Simulation summary

HSE06 on r2SCAN+rVV10 geometries gives polar o-ZrO<sub>2</sub> co-doped with cation-site Y (3.12%) and anion-site Cl (1.56%) (no applied stress, one quasirandom Zr<sub>31</sub>YO<sub>63</sub>Cl supercell, lowest-energy route found for polarity inversion of 32 f.u., path unconstrained) (remark: not checked against measurements) a switching barrier of 40.0 meV per formula unit.
r2SCAN+rVV10 predicts that wz-AlN:Ca,Ti with 8.33% Ca and 8.33% Ti as percentages of all cation sites ((0001) film, biaxial strain ε = 0%, one Al<sub>40</sub>Ca<sub>4</sub>Ti<sub>4</sub>N<sub>48</sub> quasirandom cell, lowest-lying unconstrained +P to −P path found, 48 f.u.) (remark: not checked against measurements) has a switching barrier of 82.1 meV per formula unit.
HSE06 on r2SCAN+rVV10 geometries gives wz-GaN:Ca,Sn with 25% Ca and 25% Sn as percentages of all cation sites (σ = 0, Ga<sub>24</sub>Ca<sub>12</sub>Sn<sub>12</sub>N<sub>48</sub> SQS (one configuration), homogeneous P reversal, wurtzite → h-BN-like → inverted wurtzite) (remark: not checked against measurements) a switching barrier of 250.3 meV per formula unit.
DFT-r2SCAN gives wz-AlN:Mg,Zr with 16.7% Mg and 16.7% Zr as percentages of all cation sites ((0001)-oriented film at 0% epitaxial strain, biaxial, one Al<sub>32</sub>Mg<sub>8</sub>Zr<sub>8</sub>N<sub>48</sub> special quasirandom structure, uniform switching through the hexagonal layered (h-BN-type) phase) (remark: not checked against measurements) a switching barrier of 263.1 meV per formula unit, an energy of the reversed state relative to the start, with the dopants left in place of -5.7 meV per formula unit and a spontaneous polarization (half the charge switched along c) of 115.2 μC/cm².
DFT-PBEsol predicts that polar orthorhombic (Pca21) Hf0.5Zr0.5O2 with Tm on 12.5% of the cation sites and compensating vacancies on 3.12% of the O sites (stress-free, one quasi-random Hf14Zr14Tm4O62 cell, uniform polarization reversal with oxygen crossing the cation planes, through Pbcm) (remark: not checked against measurements) has a switching barrier of 165.4 meV per formula unit, an energy of the reversed state relative to the start, with the dopants left in place of 18.1 meV per formula unit and a spontaneous polarization (half the charge switched along c) of 70.3 μC/cm².
DFT-PBEsol predicts that Pca2₁ Hf<sub>0.5</sub>Zr<sub>0.5</sub>O<sub>2</sub> with Al on 12.5% and W on 6.25% of the cation sites (fully relaxed at zero stress, one Hf<sub>13</sub>Zr<sub>13</sub>Al<sub>4</sub>W<sub>2</sub>O<sub>64</sub> special quasirandom structure, uniform switching path that exchanges the polar and spacer layers) (remark: not checked against measurements; another path to the same state is lower) has a switching barrier of 18.1 meV per formula unit.
HSE06 on r2SCAN+rVV10 geometries predicts that polar o-HfO<sub>2</sub> co-doped with cation-site La (6.25%) and anion-site H (3.12%) (no applied stress, one quasirandom Hf<sub>30</sub>La<sub>2</sub>O<sub>62</sub>H<sub>2</sub> supercell, lowest-energy route found for polarity inversion of 32 f.u., path unconstrained) (remark: not checked against measurements) has a switching barrier of 49.8 meV per formula unit.
DFT-PBEsol predicts that ZrO<sub>2</sub> (polar orthorhombic Pca2₁) doped with Ga on 12.5% of the cation sublattice and charge-balanced by vacancies on 3.12% of O sites ((111) film, biaxial strain ε = +2%, one Zr<sub>28</sub>Ga<sub>4</sub>O<sub>62</sub> quasirandom cell, lowest-lying unconstrained +P to −P path found, 32 f.u.) (remark: not checked against measurements; the polar phase is strongly distorted) has a switching barrier of 54.2 meV per formula unit.
DFT (LDA) predicts that Hf<sub>0.75</sub>Zr<sub>0.25</sub>O<sub>2</sub> (polar orthorhombic Pca2₁) doped with Gd on 12.5% of the cation sublattice and charge-balanced by vacancies on 3.12% of O sites (no applied stress, one quasirandom Hf<sub>21</sub>Zr<sub>7</sub>Gd<sub>4</sub>O<sub>62</sub> supercell, single-domain homogeneous reversal, Pbcm-mediated, O crossing from one side of the cation planes to the other) (remark: not checked against measurements) has a switching barrier of 169.2 meV per formula unit, an energy of the reversed state relative to the start, with the dopants left in place of 22.8 meV per formula unit and a spontaneous polarization (half the charge switched along c) of 70.6 μC/cm².
DFT-r2SCAN gives wz-GaN:Sr,Ge with 8.33% Sr and 8.33% Ge as percentages of all cation sites (σ = 0, Ga<sub>40</sub>Sr<sub>4</sub>Ge<sub>4</sub>N<sub>48</sub> SQS (one configuration), homogeneous P reversal, wurtzite → h-BN-like → inverted wurtzite) (remark: not checked against measurements) a switching barrier of 462.3 meV per formula unit, an energy of the reversed state relative to the start, with the dopants left in place of 3.2 meV per formula unit and a spontaneous polarization (half the charge switched along c) of 129.1 μC/cm².
HSE06 on r2SCAN+rVV10 geometries gives polar orthorhombic (Pca21) Hf0.5Zr0.5O2 with Ce on 12.5% of the cation sites ((001) film at -2% biaxial strain, one quasi-random Hf14Zr14Ce4O64 cell, uniform polarization reversal through the tetragonal structure) (remark: not checked against measurements) a switching barrier of 37.1 meV per formula unit.
r2SCAN+rVV10 gives wurtzite Al<sub>0.75</sub>Sc<sub>0.25</sub>N alloyed with Hf at 2.08% of the metal sites and C at 2.08% of the non-metal sites (σ = 0, Al<sub>35</sub>Sc<sub>12</sub>HfCN<sub>47</sub> SQS (one configuration), homogeneous P reversal, wurtzite → h-BN-like → inverted wurtzite) (remark: not checked against measurements) a switching barrier of 109.9 meV per formula unit, an energy of the reversed state relative to the start, with the dopants left in place of 2.5 meV per formula unit and a spontaneous polarization (half the charge switched along c) of 113.9 μC/cm².